Simulation summary

beryllium- and zirconium-codoped wurtzite AlN, with 8.33% and 8.33% of cation sites occupied, respectively, unstressed single-domain crystal, disorder represented by a single Al40Be4Zr4N48 quasirandom cell by DFT (PBEsol) (remark: not checked against measurements) → e33 2.11 C/m², e31 -0.69 C/m², e15 -0.32 C/m², piezoelectric stress constant e31,f of a clamped thin film -1.58 C/m²